Formula, Symmetry, System, Theory, Remark, Result
ZrIr2Si3, "I4/mmm, No. 139", -, r2SCAN, -, density of electronic states g(E) within roughly 0.4 eV on either side of the Fermi level 0.420 states/eV per atom
CaBi4O6Br2, I4/mmm, -, BEEF-vdW, -, density of electronic states g(E) within roughly 0.4 eV on either side of the Fermi level 0.210 states/eV per atom
VRu3O8, C2/m, at 5 GPa, MS-PBEl, doubtful: it relaxed to a cell whose proportions differ from the given one's by over 8%, density of electronic states g(E) within roughly 0.4 eV on either side of the Fermi level 0.628 states/eV per atom
AgSb2Br12, "P-1, No. 2", biaxially strained by +2.4% in the (001) plane, r²SCAN+D3(BJ), -, density of electronic states g(E) within roughly 0.4 eV on either side of the Fermi level 0.381 states/eV per atom; ΔE vs. the undeformed cell 2.523 meV/atom; average in-plane stress (σ_xx + σ_yy)/2 (tensile > 0) 0.541 GPa
InPd4BiSb2, P1, -, PBEsol, -, density of electronic states g(E) within roughly 0.4 eV on either side of the Fermi level 0.451 states/eV per atom; energy relative to the Imm2 ordering -8.630 meV/atom
UCo2Ni2In, "Pm, No. 6", -, LDA, -, density of electronic states g(E) within roughly 0.4 eV on either side of the Fermi level 1.256 states/eV per atom
Mn2Cd5Ga, "Pbam, No. 55", using the Mn2Zn5Ga cell parameters, HSE06, -, density of electronic states g(E) within roughly 0.4 eV on either side of the Fermi level 0.319 states/eV per atom; DOS spin polarization near E_F -38.95 %; maximum site-projected spin moment 3.953 μB
InB2P3, "P6_3/m, No. 176", -, SOGGA, -, density of electronic states g(E) within roughly 0.4 eV on either side of the Fermi level 0.155 states/eV per atom